Ru (0001), bare, (2,4-dimethylpentadienyl)(ethylcyclopentadienyl)ruthenium adsorbed on a full inhibitor layer of acetic acid (bound by AcOH → C2H3O2* + ½ H2; 7.6 per nm²), cell footprint 1.57 nm², gas pressure set to 10 Pa; transition-state theory on r2SCAN+rVV10 (remark: not checked against measurements; with estimated vibrations); log10 θeq of the intact molecule at 250 °C, neglecting reactions -10.9
amorphous SiO₂ with 4.1×10¹⁴ OH/cm², isopropoxodimethylaluminium adsorbed on a full inhibitor layer of (dimethylamino)trimethylsilane (bound by SiMe3(NMe2) + H* → SiC3H9* + C2H7N; 2.8 per nm²), less one molecule per cell,, cell footprint 1.45 nm², gas pressure set to 10 Pa; transition-state theory on HSE06-D3(BJ)//r2SCAN+rVV10 (remark: not checked against measurements; one patch of a glass that a learned potential made; the slab has a lower form; with estimated vibrations); log10 θeq of the intact molecule at 250 °C, neglecting reactions -5.2
bare W(110), chlorotrimethylsilane adsorbed, 1.13 nm² cell, gas at 10 Pa; transition-state theory on optB88-vdW//r2SCAN+rVV10 (remark: not checked against measurements); log10 θeq of the intact molecule at 250 °C, neglecting reactions -5.4
amorphous HfO2 with 6.7 OH per nm², MoCl5 adsorbed on a full inhibitor layer of ethanol (bound by EtOH + OH* → C2H5O* + H2O; 5.9 per nm²), 1.19 nm² cell, gas at 10 Pa; transition-state theory on r2SCAN+rVV10 (remark: not checked against measurements; one patch of a glass that a learned potential made; with estimated vibrations); log10 θeq of the intact molecule at 400 °C, neglecting reactions -8.4